crystal & space group & system & method & remark & result \\
\hline
B$_{7}$Bi$_{3}$As$_{2}$Sb$_{2}$ & R3m & - & TASK & - & hole conductivity effective mass (directional harmonic mean) 0.149 mₑ \\
YWF$_{6}$ & Fm$\bar{3}$m & - & mBEEF & - & cell volume per atom 18.7 Å3/atom \\
ZrIrCo4 & F-43m & - & HSE06 hybrid DFT & - & magnetization M 1.37 μB per atom \\
Mg$_{2}$CuScS$_{4}$ & I$\bar{4}$2m & - & r2SCAN meta-GGA & - & bulk modulus B$_{0}$ 66 GPa \\
Ti$_{2}$FePt & P4/mmm & - & SevenNet-l3i5 (machine-learned potential) & doubtful: it relaxed to a cell whose proportions differ from the given one's by over 8% & cell volume per atom 14.4 Å3/atom \\
C10H9N3 & P-1 & - & rVV10 & doubtful & m$_{e}$* 5.08 mₑ \\
Zr$_{4}$NbCN$_{4}$ & R3m & - & MACE-MPA-0 (machine-learned potential) & without LO-TO splitting & ω$_{max}$(Γ) 544 cm^-1 \\
Ca3Mg & Cmcm & +1.5% uniaxial strain along [001] & r2SCAN meta-GGA & - & cell volume per atom 38.3 Å3/atom \\